At the r2SCAN+rVV10 level, one Cl2 molecule in amorphous Si4O5N2 network (TS geometry, bottleneck site of one supercell, within a ring formed by 8 Si, 3 N and 5 O atoms, centred 2.13 Å from the closest atom of the undistorted network, shortest contact Cl···O = 2.57 Å) (remark: a learned potential made the glass; for the intact gas, which may also react with the glass) shows a net Bader charge on the molecule of -0.03 e, an internuclear distance of the molecule's bond of 1.952 Å, a max. atomic displ. (host atoms) of 0.81 Å and a host strain energy of 2.09 eV.
At the HSE06 level, wurtzite-structure Al0.67Sc0.33N with 18.8% cation-site occupancy by hafnium and 6.25% charge-compensating metal-site vacancies (zero stress, one Al20Sc16Hf9N48 special quasirandom structure (SQS)) (remark: this method missed its lab check) shows a theoretical electronic band gap (counting any defect levels) of 2.82 eV.
According to ωB97M-V/SMD//B3LYP-D4, the aqueous cleavage of the Si-O bond of Si(CH=CH2)(OH)2-OSiH3 (a cluster model of a low-k film or a silane's monolayer) by acid hydrolysis with H3O⁺ (3 additional explicit water molecules, 1 M etchant, associative mechanism) (remark: this method missed its lab check; a structure keeps a stray imaginary mode; probably too high, as the hydronium must stay beside the bond) has an electronic energy of the second transition state (Si–O bond breaking with hydrogen transfer) with respect to the isolated reactants of 24.1 kJ/mol.
At the transition-state theory on optB88-vdW//r2SCAN+rVV10 level, the reaction N-H* + HfI4 → N-HfI3* + HI at a full inhibitor layer of butanal (bound by butanal → C4H8O*; 0.9 per nm²) on amorphous Si3N4 with 4.3×10¹⁴ cm⁻² NH2 and 4.3×10¹⁴ cm⁻² NH (at a gas pressure of 10 Pa, in a 1.16 nm² simulation cell) (remark: not checked against measurements; its edge-sharing tetrahedra may be unusually reactive; one patch of a glass that a learned potential made; other bonds change too; the slab has a lower form; with estimated vibrations) shows a log10 of the site-normalized net reaction rate in s⁻¹ at 150 °C, with competing channels neglected of 4.0, a log10 of the site-normalized net reaction rate in s⁻¹ at 250 °C, with competing channels neglected of 3.9 and a log10 of the site-normalized net reaction rate in s⁻¹ at 350 °C, with competing channels neglected of 3.9.
According to LDA, a 4-layer stack of BN in Ab Bc Ca Ab stacking (anion positions in capital letters, lowest atomic plane first) (remark: not checked against measurements) has a fixed lattice constant (a = a_monolayer) of 2.489 Å, a potential step (top vacuum minus bottom vacuum) of 446.1 mV and an out-of-plane 2D polarization (positive upward) of 3.950 pC/m.
At the optB88-vdW//rev-vdW-DF2 level, the reaction Cu(CF3C(O)CC(CF3)O)* → Cu* + CF3C(O)CC(CF3)O* on Cu(111) (remark: this method puts whole depositions too far uphill) shows a reaction energy for separately adsorbed reactants and products of 0.16 eV.
According to DD-r2SCAN, a substitutional Mn impurity at the Ga site in wurtzite GaN (total magnetic moment 4 μB for q = 0 and 5 μB for q = -1) (remark: such barriers missed their lab check, and real ones can be far lower) has a classical thermal barrier for electron capture from the 1D configuration-coordinate model, starting charge state 0 of 0.48 eV, an Eb (Marcus), electron capture, q = 0 of 0.57 eV and a Marcus barrier height for hole trapping at the defect with charge -1 of 0.42 eV.
According to HSE06, F on O's site in amorphous In-Zn oxide (In:Zn = 5:1) (at an O site originally bonded to In at 2.04 Å, In at 2.11 Å, In at 2.15 Å) (remark: a learned potential made the glass; not checked against measurements; one site in one model; in a larger cell the conduction band may take its electrons; includes a lasting rearrangement of the glass) has a transition level ε(+/-) measured down from the CBM of -1.74 eV.
According to LAK on r2SCAN geometries, an In atom (bonded to 6 O; 3.04 Å from the defect) at interstitial H (charge +1; as a hydroxyl; nearest metals In at 2.5 Å, In at 2.7 Å, In at 2.7 Å, In at 2.9 Å and In at 3.0 Å) in amorphous In-Ga mixed oxide with a molar In-to-Ga ratio of 3:1 (remark: such values missed their lab check, which had only other elements; a learned potential made the glass; includes a lasting rearrangement of the glass) has a ¹¹⁵In quadrupolar coupling constant C_Q of -91 MHz.
At the DD-PBE0 level, O-site N in amorphous In-Zn mixed oxide ([In]:[Zn] = 1:2) (on a threefold O site with Zn neighbors at 1.86, 1.90 and 1.90 Å in the pristine host, Fermi energy at the conduction band edge, with respect to ½N2 and ½O2) (remark: a learned potential made the glass; not checked against measurements, and a related check on crystals missed; one site in one model) shows an E_f (q = +1) of 5.32 eV and an E_f (q = -1) of 3.89 eV.
According to ωB97M-V//r2SCAN+rVV10, TiCl4/monolayer MoSe2, freestanding (adsorbed without dissociation, 0.66/nm²) (remark: not checked against measurements) has a ΔE_ads (negative means binding) of -0.51 eV.
At the r2SCAN+rVV10//rev-vdW-DF2 level, the reaction Al(N(CH3)2)I2* → AlI2* + N(CH3)2* on Al-terminated θ-CuAl2(001) (remark: this method puts whole depositions too far uphill) shows a reaction energy for separately adsorbed reactants and products of 0.28 eV.
According to HSE06, C at an interstitial site in monoclinic O2Zr (#14) (charge +3, spin 1/2, about C1 symmetry, nucleus: Zr with 7 O at 2.02 to 2.37 Å, 4.56 Å from the atom with the most spin) (remark: this charge is never the stable one) has a ⁹¹Zr quadrupole coupling constant CQ of -38.9 MHz, an EFG asymmetry (Vxx − Vyy)/Vzz of 0.30, an atomic spin population (Voronoi partitioning) of 0.005 electrons, a s-orbital spin population in the atom's PAW sphere of 0.001 electrons and a Nd↑ − Nd↓ in the atom's PAW sphere of 0.004 electrons.
According to r2SCAN ΔSCF on r2SCAN+rVV10 geometries, a C atom (in C4H10Al; bonded to 3 H and C; C-C 1.53 Å) of reacted AlEt3 (split into C4H10Al (on O) and C2H5 (on Ga)) on amorphous InGaZnO4 with 6.9 OH per nm² (coverage 0.86 per nm²) (remark: its lab check passed, but had no case like this; one small patch, and a learned potential made the glass; the surface is metastable, as it has a lower form; other products may be lower) has a C 1s BE (vs. E_vac of the adsorbate-free surface, one-point calibration to experiment) of 289.36 eV.
At the ωB97M-V//ωB97X-D3(BJ) level, the gas-phase ion-pair formation e⁻ + SiMe2F2 → SiMeF2⁺ + CH3⁻ + e⁻ (remark: not checked against measurements) shows a thermochemical threshold Eth(0 K) of 11.73 eV.
According to HISS + transition-state theory with r2SCAN prefactors, an O vacancy in amorphous In-Ga-Zn oxide (In:Ga:Zn = 2:1:2) (161-atom sample no. 5) (remark: a learned potential made the glass; not checked against measurements; corrected for the glass's own relaxation) has an activation energy of the defect's diffusivity at charge +2, 100 to 400 °C of 1.68 eV and a base-10 logarithm of the diffusivity prefactor D0 in cm²/s in the +2 charge state, 100–400 °C of -1.5.